Computed values

Crystal & Space group & System & Theory & Remark & Result \\
\hline
trigonal AlGaP$_{2}$ & P3m1, No. 156 & In-for-Al substitution (site 3 of 4), substituted fraction x = 1/16 & DFT-r2SCAN & - & unit-cell parameter a 3.864 Å; cell length c 25.44 Å; ⟨d$_{NN}$⟩ (dopant site, 4-fold coordination) 2.501 Å; relative change in volume per atom 0.697 % \\
orthorhombic Sn$_{3}$Au$_{6}$In$_{2}$Sr$_{4}$Ge$_{5}$ & Fmm2, No. 42 & - & DFT-r2SCAN & doubtful: the k-mesh, or the interpolation on it, may be too coarse & unit-cell parameter a 8.910 Å; lattice constant b 9.041 Å; cell length c 23.30 Å \\
orthorhombic Si$_{2}$CN$_{4}$ & Aea2, No. 41 & Ni-for-C substitution, 25% Ni doping & DFT-HSE06 & - & unit-cell parameter a 5.516 Å; lattice constant b 14.12 Å; cell length c 4.862 Å; ⟨d$_{NN}$⟩ (dopant site, 2-fold coordination) 1.579 Å; relative change in volume per atom 1.763 % \\
B20 cobalt monosilicide & P2$_{1}$3, No. 198 & Be-for-Si substitution, 6.25% Be doping & DFT-r2SCAN & - & unit-cell parameter a 4.377 Å; ⟨d$_{NN}$⟩ (dopant site, 13-fold coordination) 2.502 Å; relative change in volume per atom -0.386 % \\
tetragonal Ta$_{2}$Si (ditantalum silicide) & I4/mcm, No. 140 & Mo-for-Si substitution, substituted fraction x = 1/8 & DFT-r2SCAN & - & unit-cell parameter a 6.212 Å; cell length c 5.077 Å; ⟨d$_{NN}$⟩ (dopant site, 10-fold coordination) 2.649 Å; relative change in volume per atom 1.970 % \\
kesterite ZnCu$_{2}$GeTe$_{4}$ & - & Re-for-Cu substitution (site 2 of 2), substituted fraction x = 1/8 & DFT-r2SCAN & - & unit-cell parameter a 6.058 Å; cell length c 12.06 Å; ⟨d$_{NN}$⟩ (dopant site, 4-fold coordination) 2.541 Å; relative change in volume per atom 1.729 % \\
orthorhombic SrHN & Cmcm, No. 63 & O-for-N substitution, substituted fraction x = 1/16 & DFT-r2SCAN & - & unit-cell parameter a 5.202 Å; lattice constant b 6.440 Å; cell length c 5.448 Å; mean dopant–nearest-neighbour distance 0.982 Å; relative change in volume per atom 1.472 % \\
tetragonal Al$_{4}$Ga$_{3}$ZnSr$_{2}$ & P$\bar{4}$m2, No. 115 & Au-for-Ga substitution (4-fold site), substituted fraction x = 1/12 & DFT-r2SCAN & - & unit-cell parameter a 4.346 Å; cell length c 11.09 Å; ⟨d$_{NN}$⟩ (dopant site, 4-fold coordination) 2.560 Å; relative change in volume per atom -0.141 % \\
orthorhombic NiPt$_{5}$As & Pmmm, No. 47 & Sb-for-As substitution, substituted fraction x = 1/4 & DFT-PBEsol & - & unit-cell parameter a 3.840 Å; lattice constant b 3.853 Å; cell length c 7.320 Å; ⟨d$_{NN}$⟩ (dopant site, 8-fold coordination) 2.636 Å; relative change in volume per atom 1.867 % \\
monoclinic BiSc$_{6}$Se$_{3}$ & P2$_{1}$/m, No. 11 & - & DFT-PBEsol & - & unit-cell parameter a 11.10 Å; lattice constant b 3.844 Å; cell length c 11.39 Å; density 5.434 g/cm^3; mean NN distance 2.658 Å; interaxial angle β in the conventional cell 115.9 ° \\
tetragonal zircon BVO & - & Re-for-Bi substitution, substituted fraction x = 1/6 & DFT-r2SCAN & - & unit-cell parameter a 7.396 Å; cell length c 6.318 Å; ⟨d$_{NN}$⟩ (dopant site, 8-fold coordination) 2.274 Å; relative change in volume per atom 0.170 % \\
monoclinic Rh$_{7}$Ru$_{5}$ & P2/m, No. 10 & - & DFT-r2SCAN & - & unit-cell parameter a 5.360 Å; lattice constant b 3.787 Å; cell length c 8.489 Å \\
MoTaB & - & (001) slab, roughly 8 angstroms thick, using the ordered phase's crystallographic axes & DFT-PBEsol & - & unit-cell parameter a 3.233 Å; lattice constant b 14.83 Å; mean NN distance 2.204 Å; thickness between the outermost atoms 6.146 Å \\
tetragonal Ga$_{3}$RhCa & I4mm, No. 107 & - & DFT-r2SCAN & - & unit-cell parameter a 4.227 Å; cell length c 10.66 Å; density 6.141 g/cm^3; mean NN distance 2.589 Å; minimum atomic pair distance r$_{min}$ 2.419 Å \\
tetragonal Al$_{4}$Cu$_{3}$PtLa$_{2}$ & P$\bar{4}$m2, No. 115 & Si-for-Al substitution (site 2 of 3), substituted fraction x = 1/16 & DFT-r2SCAN & - & unit-cell parameter a 4.285 Å; cell length c 10.24 Å; ⟨d$_{NN}$⟩ (dopant site, 4-fold coordination) 2.450 Å; relative change in volume per atom -0.625 % \\
rhombohedral NaK$_{2}$SbCl$_{6}$ & R3, No. 146 & - & DFT-r2SCAN & - & unit-cell parameter a 7.467 Å; cell length c 18.32 Å \\